Simulation summary

ZnAuInSe3 (Cm) by r2SCAN+rVV10 → density 6.64 g/cm³, energy above competing phases 99 meV/atom, cohesive energy 3.19 eV/atom, states at Fermi level 0.01 per eV per atom
Ag2CdSiTeS3 (Cm) by r2SCAN+rVV10 → density 5.07 g/cm³, energy above competing phases 79 meV/atom, cohesive energy 3.47 eV/atom
MgCr2Se4 (Fd-3m) by r2SCAN → density 4.80 g/cm³, energy above competing phases -17 meV/atom, cohesive energy 3.72 eV/atom
Sc3Mg2Tc (Cmmm) by r2SCAN+rVV10 → density 3.71 g/cm³, energy above competing phases -9 meV/atom, cohesive energy 3.96 eV/atom, states at Fermi level 0.76 per eV per atom
SnGeO4 (P21/c) by r2SCAN → density 6.65 g/cm³, energy above competing phases 35 meV/atom, cohesive energy 4.89 eV/atom
Ni2Mn3O8 (P63mc) by r2SCAN+U → density 5.18 g/cm³, energy above competing phases 54 meV/atom
Rb2KInCl6 (Fm-3m) by r2SCAN+rVV10 → density 2.85 g/cm³, cohesive energy 3.29 eV/atom
silicon disulfide (SiS2) (P63mc) by r2SCAN+rVV10 → density 2.79 g/cm³, energy above competing phases 100 meV/atom, cohesive energy 4.30 eV/atom; vs measured: SiS2 (Ibam): cohesive energy = 4.21 eV per atom (heats of formation); SiS2 (orthorhombic, Ibam): density = 2.04 g/cm³
Ca3InO (Pm-3m) by r2SCAN → density 3.63 g/cm³, energy above competing phases -2 meV/atom, cohesive energy 3.88 eV/atom, states at Fermi level 0.62 per eV per atom
Cu2PdTe6 (P-31m) by r2SCAN+rVV10 → density 7.79 g/cm³, energy above competing phases 21 meV/atom, cohesive energy 3.21 eV/atom, states at Fermi level 0.49 per eV per atom
RbIr2Sb2 (I4/mmm) by r2SCAN → density 8.92 g/cm³, energy above competing phases -7 meV/atom, cohesive energy 4.39 eV/atom, states at Fermi level 0.30 per eV per atom
aluminum iodate (Al(IO3)3) (P63) by r2SCAN → density 4.95 g/cm³, energy above competing phases -48 meV/atom, cohesive energy 3.40 eV/atom
Mg4Au3In (R-3m) by r2SCAN → density 9.04 g/cm³, energy above competing phases 40 meV/atom, cohesive energy 2.91 eV/atom, states at Fermi level 0.27 per eV per atom
CaEr2Te4 (P2/m) by r2SCAN+rVV10 → density 6.25 g/cm³, energy above competing phases 13 meV/atom; vs measured: CaEr2Te4 (rhombohedral): density = 6.22 g/cm³
Ba2CuO2I (P21/m) by r2SCAN+rVV10 → density 4.94 g/cm³, energy above competing phases 8 meV/atom, cohesive energy 4.78 eV/atom
Cu2SiSe2S (Cmc21) by r2SCAN → density 4.90 g/cm³, energy above competing phases 32 meV/atom, cohesive energy 3.81 eV/atom